Simulation summary

Formula, Case, Functional, Remark, E_seg relative to a substitutional site in bulk IrAl (negative if bound) [eV]
Co substituting for Ir at the Σ3 (112)[1-10] symmetric tilt grain boundary in CsCl-type IrAl, "substituting on the most open Ir site, one solute atom per 0.88 nm²", DFT-r2SCAN, not checked against measurements, 0.81